{"compound": "dehydrated a-SiO2 surface carrying free OH groups (1.4 per nm²) alongside strained, exposed Si atoms", "system": "surface O atom (bonded to Si, and to Si of the adsorbate; 0.8 Å below the adsorbate-free surface's top heavy atom) beside reacted Si2H6 (split into H5Si2 (on O) and H (on Si)), adsorbate coverage of 0.69 per nm²", "method": "PBEsol ΔSCF on r²SCAN+rVV10 geometries", "remark": "its lab check passed, but had no case like this; one small patch, and a learned potential made the glass; the surface is metastable, as it has a lower form; other products may be lower", "core-level O 1s binding energy (from the vacuum level of the adsorbate-free surface, calibrated to one measured line) [eV]": 537.63, "core-level O 1s binding-energy shift (relative to the substrate's own line) [eV]": -0.55}
{"compound": "amorphous Al2O3 bearing 7.2 OH groups per square nanometer", "system": "surface O atom (bonded to 2 H; accepting 2 H bonds from O, donating an H bond to O; 0.5 Å above the adsorbate-free surface's top heavy atom) beside reacted MeCHO (bonded to the surface, from which H2O came loose), adsorbate coverage of 0.90 per nm²", "method": "PBEsol ΔSCF on r²SCAN+rVV10 geometries", "remark": "one small patch, and a learned potential made the glass; the surface is metastable, as it has a lower form; other products may be lower", "core-level O 1s binding energy (from the vacuum level of the adsorbate-free surface, calibrated to one measured line) [eV]": 538.27, "core-level O 1s binding-energy shift (relative to the substrate's own line) [eV]": 2.22}
{"compound": "hydroxylated monoclinic HfO2(-111), with 2.3 terminal OH and 2.3 bridging OH per nm²", "system": "surface O atom (bonded to 2 Hf, and to Hf of the adsorbate; 0.7 Å below the adsorbate-free surface's top heavy atom) beside the adsorbed product of the step O-H* + O-Hf(C5H5)(NMe2)2* → (O)2Hf(C5H5)(NMe2)* + HNMe2 (earlier: HfCp(NMe2)3 binds at O-H and loses NMe2 as HNMe2), coverage 0.76 per nm²", "method": "HSE06 ΔSCF on r²SCAN+rVV10 geometries", "remark": "its lab check passed, but had no case like this; the product may have lower forms", "core-level O 1s binding energy (from the vacuum level of the adsorbate-free surface, calibrated to one measured line) [eV]": 534.79, "core-level O 1s binding-energy shift (relative to the substrate's own line) [eV]": -0.41}